Simulation summary

Compound & Space group & System & Method & Remark & Mean in-plane stress, positive in tension [GPa] \\
\hline
Ge$_7$Sn & P3m1 & +3% biaxial strain in the (0001) plane & PBE & - & 3.527 \\
LuSi$_2$NbO$_8$ & I$\bar{4}$m2 & +3% biaxial strain in the (001) plane, other dimensions held & PBEsol & - & 11.52 \\
Ca4GeN4 & P21/c & +3% biaxial strain in the (010) plane & r²SCAN & - & 5.330 \\
Nb2O5 & Pmm2 & +1.6% biaxial strain in the (010) plane, other dimensions held & PBEsol & - & 8.131 \\
Co$_2$Ni$_2$Cu & R3m & +1.5% biaxial strain in the (0001) plane, other dimensions held & LDA & doubtful & 8.268 \\
perovskite BaZrS3 & Pnma & -4.5% biaxial strain in the (010) plane, other dimensions held & PBE & - & -8.345 \\
Hf$_3$ZrO$_8$ & Amm2 & +1.5% biaxial strain in the (010) plane, other dimensions held & PBEsol & - & 5.876 \\
AgCuO$_2$ & C2/m & -1% biaxial strain in the (001) plane & PBE & doubtful & -1.240 \\
Ba3ZrSn2O9 & Cmmm & -2.25% biaxial strain in the (001) plane, other dimensions held & PBE & - & -8.871 \\
ScGa$_2$AlO$_6$ & R3 & +1.5% biaxial strain in the (0001) plane & PBE & - & 6.085 \\
Fe$_2$CoNi & P4/mmm & +1% biaxial strain in the (001) plane, other dimensions held & PW91 & doubtful & 3.119 \\
Sr2ZrSnO6 & I4/m & +2.25% biaxial strain in the (001) plane & r²SCAN & - & 6.181 \\